DFT-PBEsol run on In2SeS, 2D form, -1.2% biaxial strain in its plane finished: E_strain = 3.004 meV/atom, mean in-plane stress (σ_xx + σ_yy)/2 (negative in compression) = -0.972 N/m
PET-OMat-S (machine-learned potential) run on Cd4SeSTe2 [#6] finished: lowest optical-branch frequency at the BZ center (negative for an imaginary mode) = 25.00 1/cm
rev-vdW-DF2 run on beta-tin selenide [#63], -1.5% biaxial strain in the (010) plane finished: unit-cell edge length a = 4.197 Å, unit-cell edge length b = 11.83 Å, unit-cell edge length c = 4.215 Å, crystallographic density D_x = 6.274 g/cm3, mean nearest-neighbor separation = 2.755 Å, shortest Sn–neighbor distance in the first coordination shell = 2.755 Å [expt.: unstrained SnSe (orthorhombic, Pnma): density 6.18 g/cm³]
DFT-PBEsol run on TaCrC2 [R-3m], on the lattice of TaWC2 finished: mean nearest-neighbor separation = 2.177 Å, average distance from the Cr site to its 6 nearest neighbors = 2.158 Å